When BaAs₂Te₂Se₆ (P-1) is calculated with r2SCAN, the orientationally averaged effective hole mass (harmonic average) is 0.478 m0.